Computed values

amorphous SiO<sub>2</sub> with 4.1 OH/nm², reaction O-H* + Hf(OiPr)4 → O-Hf(OiPr)3* + iPrOH (Hf(OiPr)4 = tetraisopropoxohafnium) at a full inhibitor layer of acetic acid (bound by AcOH + OH* → C2H3O2* + H2O; 3.4 per nm²), less one molecule per cell,, 1.45 nm² supercell, gas pressure 10 Pa
functional: transition-state theory on HSE06-D3(BJ)//r2SCAN+rVV10
remark: not checked against measurements; an unconfirmed saddle; one patch of a glass that a learned potential made; the slab has a lower form; with estimated vibrations
Arrhenius E<sub>a</sub> of the reaction from the adsorbed state at 250 °C: 0.57 eV
log10 of the first-order rate constant for reaction of the adsorbed species, in s⁻¹, at 250 °C: 7.6
log10 of the reverse rate constant in s⁻¹ at 250 °C: 6.0
decadic logarithm of the reaction probability per incident molecule at 250 °C: 0.0

a-Si<sub>3</sub>N<sub>4</sub> surface bearing 4.3 NH<sub>2</sub> groups and 4.3 NH groups per nm², reaction N-H* + Ru(tmm)(CO)3 → N-Ru(CO)3(tmm·H)* (Ru(tmm)(CO)3 = tricarbonyl(trimethylenemethane)ruthenium) at a full inhibitor layer of butanal (bound by butanal → C4H8O*; 0.9 per nm²), 1.16 nm² supercell, gas pressure 10 Pa
functional: transition-state theory on optB88-vdW//r2SCAN+rVV10
remark: not checked against measurements; from a constrained structure, not a true saddle; its edge-sharing tetrahedra may be unusually reactive; one patch of a glass that a learned potential made; the slab has a lower form; the true top may be higher; with estimated vibrations
Arrhenius E<sub>a</sub> of the reaction from the adsorbed state at 250 °C: 0.89 eV
log10 of the first-order rate constant for reaction of the adsorbed species, in s⁻¹, at 250 °C: 4.6
log10 of the reverse rate constant in s⁻¹ at 250 °C: 7.6
log10 of the site-normalized forward reaction rate in s⁻¹ at 250 °C, treating the reaction as irreversible: -1.1